| Compound | Symmetry | System | Theory | Remark | Result | experiment |
|---|---|---|---|---|---|---|
| tetragonal perovskite PbTiO3 | - | - | LDA | doubtful: it relaxed to a cell whose proportions differ from the given one's by over 8% | formation energy -2.62 eV per atom | formation enthalpy = -1198.7 kJ/mol (macedonite, 298.15 K) |
| Al3NO3 | R-3m | uniaxially strained by +1% along [0001] | PBEsol | without LO-TO splitting | highest zone-center phonon frequency 845 cm⁻¹ | - |
| Ga2SeS | - | two-dimensional crystal, both in-plane lattice constants changed by +3% | HSE06@PBE | - | ionization potential 6.34 eV | - |
| NiFe | R-3m | - | PW91 | doubtful: it includes the strain energy of another functional's geometry | formation energy 0.00 eV per atom | - |
| IrRh2 | P-3m1 | (0001) in-plane biaxial strain of -2.4%, no out-of-plane cell relaxation | optB88-vdW | - | density of states within about 0.2 eV of the Fermi level 1.148 states/eV per atom | - |
| Ti3Ta5C4 | P3m1 | - | PW91 | - | calculated band gap 0.00 eV | - |
| Ru3NiSi4 | Pm | - | PBEsol | - | formation energy -0.63 eV per atom | - |
| BaBe3O4 | P-62c | - | PBE0@PBE | - | calculated band gap 6.64 eV | - |
| Al2AsSb | R3m | - | LDA | - | bulk modulus 63 GPa | - |
| BeZnSe2 | P3m1 | - | PBEsol | - | volume 19.6 Å³ per atom | - |
| Al4PN3 | Cm | - | PBEsol | - | formation energy -1.01 eV per atom | - |
| Ti3Cr3S | Cm | +2.4% biaxial strain in the (010) plane, other dimensions held | LDA | - | density of states within about 0.2 eV of the Fermi level 0.787 states/eV per atom; energy relative to the unstrained cell 17.80 meV/atom; mean in-plane stress, positive in tension 8.694 GPa | - |
| fcc Fe | Fm-3m | - | PW91 | not the ground state | density of states within about 0.2 eV of the Fermi level 1.466 states/eV per atom; mean Fermi velocity 3.765 10⁵ m/s; spin polarisation near the Fermi level 13.79 %; largest spin moment on one atom 1.040 μB | ordered moment = 0.7 μB (fcc, for Fe, metastable fcc phase) |
| SbGaSe2Te | - | two-dimensional crystal | r²SCAN+D3(BJ) | - | calculated band gap 0.00 eV | - |
| GeO2 | I41/amd | - | PBE | - | lowest optical phonon at the zone centre (negative if imaginary) 172.8 cm⁻¹ | - |
| BiTeF | P63mc | - | PBEsol+D3(BJ) | - | hole mass (harmonic mean over directions) 0.344 m_e; shear modulus (Hill average) 9.61 GPa; Young's modulus (Hill average) 26.82 GPa; elastic constant C11 76.79 GPa; elastic constant C12 32.74 GPa | - |
| cubic CaTiO3 | Pm-3m | - | GW (G0W0 from LDA) | - | calculated smallest direct gap 4.026 eV | CaTiO3 (orthorhombic perovskite, Pnma): smallest direct gap = 3.5 eV (Gamma-Gamma, approximate) |
| Cs2SeBr6 | Fm-3m | (001) biaxial strain, ε = -0.5% | PBE | - | energy relative to the unstrained cell 0.122 meV/atom; mean in-plane stress, positive in tension -0.115 GPa | - |
| SrCaHf2O6 | P4/mmm | - | B3LYP | - | calculated smallest direct gap 5.704 eV | - |
| Ga2Al3BP6 | P3m1 | - | PBE | - | mean electron effective mass 0.20 electron masses | - |
| PdNi | R-3m | (0001) biaxial strain, ε = -0.75% | MEAM (force field) | - | energy relative to the unstrained cell 1.638 meV/atom; mean in-plane stress, positive in tension -2.718 GPa | - |
| PbZn2SSe2 | P-3m1 | - | PBE | - | density 6.786 g/cm³; mean distance to the nearest neighbour 2.728 Å; lattice constant a 3.898 Å; lattice constant c 9.817 Å; mean distance from the Zn site to its 6 nearest neighbours 2.664 Å | - |
| CuSbPCl | P3m1 | -2.25% biaxial strain in the (0001) plane | PET-MAD-S 1.6+D3(BJ) (machine-learned potential) | - | energy relative to the unstrained cell 6.143 meV/atom; mean in-plane stress, positive in tension -2.172 GPa | - |
| ε-Ti2N | P42/mnm | -3% uniaxial strain along [100] | GFN1-xTB (tight binding) | without LO-TO splitting | highest zone-center phonon frequency 332 cm⁻¹ | - |